{"compound": "decomposition of adsorbed Mo(N(CH3)2)4 to adsorbed Mo(CH3NCH2)(N(CH3)2)3 and adsorbed H on molybdenum (110) precovered with 14.3 silicon atoms per square nanometer", "system": "in-plane cell area 1.75 nm²", "method": "RPBE//rev-vdW-DF2", "ETS − E(gas-phase reactant) [eV]": 0.69}